Formula	Case	Theory	Remark	Result
CuCl* on Al-terminated θ-CuAl2(001) precovered by CH3CH(CH2)CH3* at 3.4 nm⁻²	1.46 nm² cell	rev-vdW-DF2	the surface itself rearranges	q_ads (Bader) -1.10 e; work function shift upon adsorption 0.11 eV; largest harmonic frequency of the adsorbed species 281 cm^-1
GaEt3 adsorbed on bare W(110)	coverage 0.88 per nm², intact	r2SCAN+rVV10	at best metastable, as a reacted form is lower in r2SCAN+rVV10	adsorbate net charge from Bader analysis -0.53 e; Δφ upon adsorption -0.96 eV